compound, space group, theory, result
CsCu2IBr2, Cmcm, HSE06, "calculated smallest direct band-gap energy E_g,dir 3.23 eV"
Rb2NaScCl6, Fm-3m, HSE06, "calculated smallest direct band-gap energy E_g,dir 5.54 eV"
Cd3I10Sr2, P-3m1, HSE06+D3, "calculated smallest direct band-gap energy E_g,dir 3.31 eV; density 5.27 g/cm³; energy above the convex hull of competing phases 36 meV atom⁻¹"
cubic Cl6K2Te, Fm-3m, HSE06, "calculated smallest direct band-gap energy E_g,dir 3.47 eV"
OsSbTe, P21/c, HSE06, "calculated smallest direct band-gap energy E_g,dir 1.91 eV"
K6S5, P31m, HSEsol, "calculated smallest direct band-gap energy E_g,dir 2.92 eV; density 1.94 g/cm³; energy above the convex hull of competing phases 31 meV atom⁻¹"
LiFeF6, P42nm, r²SCAN+U, "calculated smallest direct band-gap energy E_g,dir 2.53 eV"
AgPdF3, Imma, HSE06, "calculated smallest direct band-gap energy E_g,dir 3.41 eV"